FeSO4 [Pmn21], (100) surface, 5.9 Å film; DFT (r2SCAN) (remark: not the ground state); E_surf: 0.5 J/m²
TaRuPd2 intermetallic [P4/mmm]; DFT (r2SCAN); density of electronic states g(E) within roughly 0.4 eV on either side of the Fermi level: 0.631 states/eV per atom
zirconium niobium molybdenum sulfide ZrNb2MoS8 [P3m1]; r2SCAN+rVV10; spin polarization around the Fermi energy: -32.67 %; largest atomic spin magnetic moment: 0.521 Bohr magnetons
HfSn2S4Se2 [C2/m], sheet, 1 layer; rVV10; energy of cleavage: 0.4 J/m²
Ge1 O5 Sr3 [P-43m], V_Ge^{0}, vs. pure elements, 36 atoms/cell; MACE-MPA-0+D3(BJ) (machine-learned potential); formation energy E_f: 10.2 eV
D019 Ti3Sn [P6_3/mmc], Nb_Sn, 1 in every 6 substituted; r2SCAN+SOC; density of electronic states g(E) within roughly 0.4 eV on either side of the Fermi level: 1.109 states/eV per atom
lanthanum bismuth ruthenium oxide LaBiRu2O6 [Imm2], V_Ru^{0}, cell size N_atoms = 30; HISS; total magnetic moment per cell: 8 Bohr magnetons; largest atomic spin magnetic moment: 1.378 Bohr magnetons
Br4 Cl2 Ru1 Tl2 [C2/m]; DFT (r2SCAN) (remark: doubtful: the gap is so narrow that the bands may be crossed or inverted); calculated band-gap energy: 0.1 eV
V10Mn intermetallic [C2/m], (001) surface plane, 14.6 Å slab; DFT (PBEsol); WF: 4.0 eV
RbKSr2Bi2 intermetallic [P4mm]; PBEsol0; calculated band-gap energy: 1.7 eV
MgAu8Al2 intermetallic [P-1], Ga_Al, 1 in every 6 substituted; DFT (PBEsol); density of electronic states g(E) within roughly 0.4 eV on either side of the Fermi level: 0.246 states/eV per atom
As1 Cr1 Se1(001) surface [P2_13], 9.0 Å slab; DFT (PBEsol); largest atomic spin magnetic moment: 2.902 Bohr magnetons
Re1 S3 Se1 W1, 2D slab; TASK (remark: doubtful); WF: 4.0 eV
scandium zirconium germanide ScZrGe [P4/nmm], (001) surface plane, 22.5 Å slab; DFT (LDA); density of electronic states g(E) within roughly 0.2 eV on either side of the Fermi level: 0.750 states/eV per atom
MoSi2-type Ti2Pd, As_Ti, 1 in every 18 substituted; DFT (r2SCAN); a-axis lattice constant: 3.075 Å; unit-cell parameter c: 10.07 Å; average distance from the impurity site to the 14 nearest atoms: 2.947 Å; relative variation of the volume per atom: -0.354 %
lanthanum iron gallium germanide La3FeGa3Ge2 [P-62m], (10-10) surface plane, 12.3 Å slab; DFT (r2SCAN); avg. NN distance rNN: 2.599 Å; slab thickness between the outermost nuclei: 10.90 Å; shortest interatomic contact: 2.293 Å
Mg4TiPt5 intermetallic [P4/mmm], (110) surface plane, 6.2 Å slab; hybrid DFT (HSE06); calculated band-gap energy: 0.0 eV
FeNi2 intermetallic [Cmcm], (001) surface plane, 8.7 Å slab; MACE-MPA-0 (machine-learned potential); E_surf: 2.6 J/m²
SrLaGa2 intermetallic [P-1], Ga_La^{0}, vs. pure elements, 32 atoms/cell; hybrid DFT (HSE06) (remark: doubtful: it includes the strain energy of another functional's geometry); formation energy E_f: 1.7 eV
strontium platinum arsenide SrPtAs, film with its surfaces parallel to the (11-20) planes, ~11 Å thick, indexed on the ordered crystal's axes, outermost Sr replaced by Na; DFT (PBEsol); avg. NN distance rNN: 2.622 Å; distance between the outermost atomic planes: 8.597 Å; separation between a replacement atom and the closest atom in the rest of the thin film: 3.140 Å
Hg2ZnO3 [Cmc21], neutral O vacancy (2-fold site), 36-atom cell, from the pure elements; DFT (r2SCAN); formation energy E_f: 1.7 eV
Ti3Co4Ge4 [Immm]; MACE-MPA-0 (machine-learned potential); compression modulus: 178 GPa
As2 Si1 Sr1, film with its surfaces parallel to the (110) planes, ~10 Å thick, indexed on the ordered crystal's axes, outermost As replaced by Sb; hybrid DFT (HSE06); calculated band-gap energy: 1.5 eV
Al3 Ga3 P5 Sb1 [P3m1]; HSE12s; calculated maximum gap around the Fermi energy: 0.409 eV; calculated highest occupied to lowest unoccupied eigenvalue gap: 0.409 eV